Calculated properties

Q: What does optB88-vdW//PBE0-D3(BJ) give for the gas-phase reaction cyclo[CH(CH(CH3)2)CH2CH2CH(CH3)CH2CH2] → cyclo[CH(CH3)CH2CH2CH(CHCH3)CH2CH2] + CH3 (remark: not checked against measurements)?
A: The enthalpy of reaction at 298 K is 340.4 kJ mol⁻¹.

Task: estimate the ωB97M-V//PBE0-D3(BJ) result for the gas-phase reaction SiI4 + H2O → SiI3(OH) + HI.
Answer: enthalpy of reaction at 298 K -26.9 kJ mol⁻¹, ΔG$_{r}$ at 298 K and 1 bar -34 kJ mol⁻¹, ΔG$_{r}$ at 500 K and 1 bar -41 kJ mol⁻¹ and ΔG$_{r}$ at 700 K and 1 bar -48 kJ mol⁻¹

Q: What does CCSD(T)//PBE0-D3(BJ) give for the gas-phase reaction Pb(OMe)4 → PbH(OMe)3 + HCHO (remark: not checked against measurements)?
A: The enthalpy of reaction at 298 K is 51.4 kJ mol⁻¹.

Task: estimate the r2SCAN-D4//PBE0-D3(BJ) result for the gas-phase reaction Ir(EtCp)(CO)2 → Ir(CO)2 + EtCp (remark: not checked against measurements; spin-orbit coupling is treated only roughly).
Answer: enthalpy of reaction at 298 K 381.6 kJ mol⁻¹

Task: estimate the PBE0-D3(BJ)//ωB97X-D3(BJ) result for the gas-phase protolysis Ir(MeCp)(cod) + HI → Ir(cod)I + MeCpH (MeCpH: 1-methylcyclopentadiene, cod: 1,5-cyclooctadiene) (remark: the same calculation in ωB97M-V missed its lab check on transition metals' reaction enthalpies).
Answer: ΔH$_{rxn}$ at 298 K 74.3 kJ mol⁻¹

Task: estimate the ωB97M-V//PBE0-D3(BJ) result for the gas-phase reaction Al(CH3)Cl2 → AlCl + CH3Cl (remark: not checked against measurements).
Answer: enthalpy of reaction at 298 K 284.4 kJ mol⁻¹

Q: What does ωB97M-V//ωB97X-D3(BJ) give for the gas-phase ligand exchange ScCl3 + Al(C2H5)3 → Sc(C2H5)Cl2 + Al(C2H5)2Cl (remark: not checked against measurements)?
A: The ΔH$_{rxn}$ at 298 K is 19.7 kJ mol⁻¹, the reaction free energy ΔG at 100 °C and 1 bar is 13.6 kJ mol⁻¹, the reaction free energy ΔG at 200 °C and 1 bar is 11.8 kJ mol⁻¹, the reaction free energy ΔG at 300 °C and 1 bar is 9.9 kJ mol⁻¹ and the reaction free energy ΔG at 400 °C and 1 bar is 8.0 kJ mol⁻¹.

Task: estimate the ωB97M(2)//PBE0-D3(BJ) result for the gas-phase reaction RuCp(allyl)(CO) + H2 → Ru(allyl)H(CO) + CpH (remark: not checked against measurements; far from the other functionals).
Answer: enthalpy of reaction at 298 K 275.5 kJ mol⁻¹